[transition-state theory on rev-vdW-DF2//r²SCAN+rVV10 (no better than guessing on published processes)] bare W(110) versus amorphous Si3N4 with surface densities of 4.3 nm⁻² NH2 and 4.3 nm⁻² NH, initial uptake of HfCl4 after the inhibitor 1-hexyne (100 Pa; a layer with a one-molecule gap in each cell wherever it stays), precursor at 10 Pa (remark: this method missed its lab check on sticking probabilities; first steps on ideal surfaces, not a film's selectivity; one patch of a glass that a learned potential made; the slab has a lower form; this approach missed its lab check on selectivity; uptake on Si3N4 may be too high; uptake on W(110) is rough): log10 of the uptake rate on W(110) over that on Si3N4 (150 °C) = -18.9